First-principles data

PBEsol predicts that aluminum incorporated on the magnesium sublattice (site 3 of 3) in Mg5ZnO6 in C2/m, no. 12 (substitution level 1/10) has a lattice constant a of 15.56 Å, a lattice constant b of 3.000 Å, a lattice constant c of 5.227 Å, a mean distance from the doped site to its 6 nearest neighbours of 1.999 Å and a change in volume per atom of 1.757 %.

PBEsol predicts that titanium incorporated on the hafnium sublattice (site 3 of 5) in Hf5VC2N4 in Cm, no. 8 (substitution level 1/15) has a lattice constant a of 10.49 Å, a lattice constant b of 3.175 Å, a lattice constant c of 8.906 Å, a mean distance from the doped site to its 6 nearest neighbours of 2.203 Å and a change in volume per atom of -0.880 %.

PBE predicts that antimony incorporated on the lead sublattice in rocksalt PbS (substitution level 1/16) has a lattice constant a of 6.016 Å, a mean distance from the doped site to its 6 nearest neighbours of 2.915 Å and a change in volume per atom of 0.079 %.

PBEsol predicts that bismuth incorporated on the hafnium sublattice (4-fold site) in Hf3N4 in I41/amd, no. 141 (substitution level 1/12) has a lattice constant a of 6.400 Å, a lattice constant c of 9.026 Å, a mean distance from the doped site to its 4 nearest neighbours of 2.201 Å and a change in volume per atom of 1.958 %.

PBE+D3(BJ) predicts that indium incorporated on the zirconium sublattice in Hf2ZrSe6 in P-3m1, no. 164 (substitution level 1/4) has a lattice constant a of 3.736 Å, a lattice constant c of 18.02 Å, a mean distance from the doped site to its 6 nearest neighbours of 2.744 Å and a change in volume per atom of -0.302 %.

PBEsol gives germanium incorporated on the gallium sublattice in Hf5Ga3 in P63/mcm, no. 193 (doped with 8.33% germanium) a lattice constant a of 7.940 Å, a lattice constant c of 5.612 Å, a mean distance from the doped site to its 11 nearest neighbours of 2.935 Å and a change in volume per atom of -0.294 %.

PBE predicts that aluminum incorporated on the tin sublattice in ordered Sn0.375Si0.125Ge0.5 in P-43m, no. 215 (substitution level 1/12) has a lattice constant a of 6.028 Å, a mean distance from the doped site to its 4 nearest neighbours of 2.516 Å and a change in volume per atom of -1.407 %.

r2SCAN gives silver incorporated on the copper sublattice (site 1 of 3) in AuCuSn2 in P312, no. 149 (doped with 11.1% silver) a lattice constant a of 7.371 Å, a lattice constant c of 5.369 Å, a mean distance from the doped site to its 8 nearest neighbours of 2.867 Å and a change in volume per atom of 1.132 %.

r2SCAN predicts that RuNi2Al3 in Cmmm, no. 65 has a lattice constant a of 4.039 Å, a lattice constant b of 12.15 Å, a lattice constant c of 3.003 Å, a density of 6.748 g/cm³, a mean distance to the nearest neighbour of 2.484 Å and a shortest distance between two atoms of 2.467 Å.

rev-vdW-DF2 gives indium incorporated on the tin sublattice in SnMoSe4 in P-6m2, no. 187 (substitution level 1/4) a lattice constant a of 3.530 Å, a lattice constant c of 12.70 Å, a mean distance from the doped site to its 6 nearest neighbours of 2.718 Å and a change in volume per atom of -0.355 %.

PBE predicts that wurtzite GaN in P63mc, no. 186 has a lattice constant a of 3.221 Å, a lattice constant c of 5.248 Å, a density of 5.897 g/cm³, a mean distance to the nearest neighbour of 1.969 Å and a shortest distance between two atoms of 1.969 Å. When it is measured, a = 3.189, c = 5.185 Å (hexagonal) and the density is 6.15 g/cm³ (298 K).

PBE predicts that Si2CGe in P3m1, no. 156 has a lattice constant a of 3.531 Å and a lattice constant c of 5.964 Å.

PBEsol predicts that tantalum incorporated on the tungsten sublattice in ordered W0.5Mo0.5O3 in Pc, no. 7 (substitution level 1/4) (remark: doubtful: the cells may differ in a second way, such as a distortion that only some of them made, so their differences needn't come from the stated change) has a lattice constant a of 5.435 Å, a lattice constant b of 5.448 Å, a lattice constant c of 7.577 Å, a mean distance from the doped site to its 6 nearest neighbours of 1.981 Å and a change in volume per atom of 4.121 %.

PBEsol predicts that MgZnSi2O6 in R3 has a lattice constant a of 4.755 Å and a lattice constant c of 13.70 Å.

PBEsol gives zinc-blende AlAs in F-43m a lattice constant a of 5.682 Å, a density of 3.691 g/cm³, a mean distance to the nearest neighbour of 2.460 Å and a mean distance from Al to its 4 nearest neighbours of 2.460 Å. In experiments on it, a = 5.662 Å (sphalerite, 298 K) and the density is 3.76 g/cm³ (zincblende, calculated from lattice parameter).

r2SCAN predicts that ordered Hf0.25Zr0.75O2 in Pmm2, no. 25 has a lattice constant a of 3.593 Å, a lattice constant b of 7.183 Å and a lattice constant c of 5.212 Å.

PBE predicts that a sheet of Sb3GaSe2Te4 has a lattice constant a of 4.184 Å, a lattice constant b of 7.224 Å and a height between the outermost atoms of 6.930 Å.

PBE predicts that silver incorporated on the platinum sublattice in Cu3Au-type PtNi3 (substitution level 1/8) has a lattice constant a of 3.657 Å, a mean distance from the doped site to its 12 nearest neighbours of 2.612 Å and a change in volume per atom of 0.353 %.

PBE gives Fe3Co2Pt in P2/m a lattice constant a of 6.440 Å, a lattice constant b of 2.791 Å, a lattice constant c of 8.460 Å and a β of the conventional cell of 101.2 °.

PBE gives arsenic incorporated on the silicon sublattice in LaNi2SnSi in I4mm, no. 107 (substitution level 1/5) a lattice constant a of 4.288 Å, a lattice constant c of 10.25 Å, a mean distance from the doped site to its 4 nearest neighbours of 2.445 Å and a change in volume per atom of 0.495 %.

PBE predicts that InGaO3 in R-3 has a lattice constant a of 5.305 Å, a lattice constant c of 14.31 Å, a density of 6.642 g/cm³, a mean distance to the nearest neighbour of 2.013 Å and a shortest distance between two atoms of 1.982 Å.

LDA gives tungsten incorporated on the molybdenum sublattice (next to 5 Ge and 4 Si) in MoGeSi in Pmn21, no. 31 (doped with 12.5% tungsten) a lattice constant a of 3.363 Å, a lattice constant b of 6.156 Å, a lattice constant c of 8.413 Å, a mean distance from the doped site to its 9 nearest neighbours of 2.617 Å and a change in volume per atom of 0.072 %.

PBEsol gives C substituting for N (next to 6 In) in ScInN2 in R-3m (25% C) a lattice constant a of 3.232 Å, a lattice constant c of 32.23 Å, a mean distance from the doped site to its 6 nearest neighbours of 2.374 Å and a change in volume per atom of 2.281 %.

PBE predicts that α-CuInSe2 has a lattice constant a of 5.869 Å, a lattice constant c of 11.81 Å, a density of 5.492 g/cm³, a mean distance to the nearest neighbour of 2.498 Å and a mean distance from Cu to its 4 nearest neighbours of 2.444 Å. Experimentally, it has a = 5.785, c = 11.56 Å (chalcopyrite, 298 K) and a density of 5.89 g/cm³ (chalcopyrite).

PBEsol predicts that ordered Si0.5Ge2.5N4 in Cc, no. 9 has a lattice constant a of 8.162 Å, a lattice constant b of 14.06 Å, a lattice constant c of 5.899 Å and a β of the conventional cell of 90.11 °.

PBE gives ordered Ge0.25Si0.75O2 in P3, no. 143 a lattice constant a of 5.125 Å, a lattice constant c of 8.788 Å, a density of 2.367 g/cm³, a mean distance to the nearest neighbour of 1.632 Å and a mean distance from Si to its 4 nearest neighbours of 1.625 Å.

PBE predicts that silver incorporated on the magnesium sublattice in KMgAs in Pmmn, no. 59 (-3% biaxial strain in the (100) plane (indexed on the ordered cell), 1 in 8) has a lattice constant a of 4.440 Å, a lattice constant b of 4.600 Å, a lattice constant c of 7.632 Å, a mean distance from the doped site to its 4 nearest neighbours of 2.782 Å and a change in volume per atom of -0.561 %.

PBEsol gives MoRu3 in P63/mmc, no. 194 a lattice constant a of 5.435 Å, a lattice constant c of 4.309 Å, a density of 12.03 g/cm³, a mean distance to the nearest neighbour of 2.665 Å and a shortest distance between two atoms of 2.664 Å.

PBEsol predicts that Mn3CuN in R-3m, no. 166 (remark: not the ground state) has a lattice constant a of 5.263 Å, a lattice constant c of 6.450 Å, a density of 7.804 g/cm³, a mean distance to the nearest neighbour of 2.015 Å and a mean distance from N to its 6 nearest neighbours of 1.861 Å.

PBEsol gives CsI in Fm-3m, no. 225 a lattice constant a of 7.644 Å, a density of 3.863 g/cm³, a mean distance to the nearest neighbour of 3.822 Å and a shortest distance between two atoms of 3.822 Å. In the lab, it shows a = 7.66 Å (β, rock-salt). In the lab, CsI (Pm-3m) shows a density of 4.51 g/cm³ (298 K, unactivated).

PBEsol predicts that Bi substituting for Ge (next to 1 Ge and 3 Sn) in SnGe3 in P3m1 (1 in 27) has a lattice constant a of 4.190 Å, a lattice constant c of 6.903 Å, a mean distance from the doped site to its 4 nearest neighbours of 2.816 Å and a change in volume per atom of 2.217 %.

r2SCAN gives germanium incorporated on the antimony sublattice (site 2 of 2) in In3PSb2 in P3m1, no. 156 (doped with 25% germanium) a lattice constant a of 4.399 Å, a lattice constant c of 11.05 Å, a mean distance from the doped site to its 4 nearest neighbours of 2.673 Å and a change in volume per atom of -3.362 %.